Crystal & Symmetry & System & Functional & Result & measured \\
\hline
KGaSbH & Pmn21 & temperature: 300, bands: hse06, carriers: electrons, doping: 19 & strained cells' levels (r2SCAN, without spin-orbit coupling) & electron DP constant 4.7 eV & - \\
HBO2 & Cc & - & r2SCAN & density 2.64 g/cm³; crystal binding energy relative to isolated atoms 5.50 eV per atom & HBO2 (cubic, P-43n): density 2.487 g/cm³ (single crystal) \\
AcPt2 & Fd-3m & - & r2SCAN, from the optical spectrum & Drude plasma energy ħω_p 2.85 eV & - \\
Zr2Ni2Sn & P4/mbm & - & r2SCAN & net magnetic moment μ 0.00 μB per atom & - \\
3R-CuScO2 & - & - & r2SCAN+rVV10 & density 4.63 g/cm³; decomposition energy (negative if stable) 22 meV atom⁻¹; crystal binding energy relative to isolated atoms 6.13 eV per atom & - \\
RbGeAsI6 & R3 & - & r2SCAN & net magnetic moment μ 0.00 μB per atom & - \\
SrMgTaN3 & Cc & - & r2SCAN & hydrostatic piezoelectric charge coefficient 0.5 pC/N; max. piezoelectric shear coefficient d_shear 10.0 pC/N; k²_max (thickness-shear mode) 4.1 % & - \\
CaAuSb & P63/mmc & - & r2SCAN & calculated VBM–CBM gap 0.00 eV & - \\
PbPd(CN)4 & P2/c & - & r2SCAN, of the electrons alone & double refraction 0.252; refractive index (RI) 1.888 & - \\
Ba4Bi4I3 & I4/mmm & - & optB86b-vdW & formation energy -1.19 eV per atom & - \\
Nb4TcTe4 & I4/m & - & r2SCAN & rms group velocity of electrons at the Fermi energy 2.00 10⁵ m/s & - \\
CaCdSn & P-62m & - & PET-OMAD, Reuss's bound at 300 K, on a structure that the potential relaxed and DFT didn't & MLIP-predicted bulk modulus (Reuss average) at room temperature 55.9 GPa & - \\
Mo2Sb3O9(BO3) & P1 & - & r2SCAN & net magnetic moment μ 0.00 μB per atom & - \\
B2 ScCd & - & - & r2SCAN & volume 21.8 Å³ per atom & - \\
HgU2O7 & R3m & - & HSE06 & calculated Eg^dir 3.32 eV & - \\
Zr2MoO4(PO4)2 & Pbcn & - & r2SCAN & electronic dielectric constant 3.11; wavenumber of the softest optical phonon 37 cm^-1; highest zone-centre vibrational frequency including the LO shift 1217 cm^-1; maximum principal refractive index n_max 1.78; maximum principal value of the zirconium Born effective charge tensor 6.38 e & - \\